Calculated properties

r2SCAN predicts that Ba2BrCl3H2 (space group No. 6) has a cell volume per atom of 26.0 Å³ per atom.